{"compound": "CsOsF6", "space_group": "R-3m", "method": "r²SCAN+rVV10", "effective mass of electrons [m₀]": 4.95}
{"compound": "SnSc2Se5", "space_group": "#2", "method": "PET-OMAD-S+D3(BJ) (machine-learned potential)", "enthalpy of formation [eV/atom]": -1.0}
{"compound": "Ti3ZrS7Se", "space_group": "#156", "method": "rVV10", "density of states within about 0.4 eV of the Fermi energy [states/eV per atom]": 0.313, "Voigt–Reuss–Hill shear modulus [GPa]": 25.82, "isotropic Young's modulus in the Voigt–Reuss–Hill (VRH) scheme [GPa]": 63.86, "elastic tensor component C11 [GPa]": 131.6, "elastic tensor component C12 [GPa]": 29.84, "elastic tensor component C13 [GPa]": 12.39}
{"compound": "Ag2InAu", "space_group": "#123", "method": "N12", "enthalpy of formation [eV/atom]": 0.0}
{"compound": "GaAlPdBa", "space_group": "#160", "system": "on the lattice of BaPdZnGa", "method": "hybrid DFT (HSE06)", "density of states within about 0.2 eV of the Fermi energy [states/eV per atom]": 0.620, "average Fermi velocity [10⁵ m/s]": 4.288}
{"compound": "ordered Ta1.5Nb1.5Ir", "space_group": "#155", "method": "DFT-PBEsol", "density of states within about 0.2 eV of the Fermi energy [states/eV per atom]": 0.567, "Voigt–Reuss–Hill shear modulus [GPa]": 120.3, "isotropic Young's modulus in the Voigt–Reuss–Hill (VRH) scheme [GPa]": 311.1, "elastic tensor component C11 [GPa]": 402.0, "elastic tensor component C12 [GPa]": 160.2, "elastic tensor component C13 [GPa]": 189.2}
{"compound": "NbLuO4", "space_group": "#12", "method": "r²SCAN+D3(BJ)-ATM", "direction-averaged optical dielectric constant": 4.055, "long-wavelength index of refraction (isotropic average)": 2.014}
{"compound": "Au2RbCsTe2Se4", "space_group": "#5", "system": "-0.5% uniaxial strain along [100]", "method": "DFT-PBEsol", "average volume per atom [Å^3/atom]": 31}
{"compound": "K2TlInCl8", "space_group": "I-4", "system": "at 3 GPa", "method": "DFT (LDA)", "average volume per atom [Å^3/atom]": 25}
{"compound": "ordered AlP0.6As0.4", "space_group": "#44", "method": "DFT-PBEsol", "bulk modulus [GPa]": 81}
{"compound": "Pb3SnS3Se", "space_group": "R3m", "method": "HLE17", "remark": "doubtful", "effective mass of electrons [m₀]": 0.21}
{"compound": "Heusler TiCo2Mn", "method": "revTPSS", "magnetization M [Bohr magnetons per atom]": 1.3}
{"compound": "FeRbTe2", "space_group": "#15", "method": "DFT (r2SCAN)", "remark": "doubtful", "effective mass of electrons [m₀]": 2.08}
{"compound": "ZnCdMg2S4", "space_group": "#38", "method": "DFT (r2SCAN)", "frequency of the lowest Γ-point optical mode (negative values denote imaginary frequencies) [cm^-1]": 51.17, "direction-averaged optical dielectric constant": 4.542, "long-wavelength index of refraction (isotropic average)": 2.131}
{"compound": "Ag3AuTeSe", "space_group": "R3", "system": "+1.6% biaxial strain in the (0001) plane", "method": "hybrid DFT (HSE06)", "calculated electronic band gap [eV]": 1.1}
{"compound": "Ca2Sr2Rb3CsAs4", "space_group": "#42", "system": "at 0.5 GPa", "method": "DFT-PBEsol", "calculated electronic band gap [eV]": 1.1}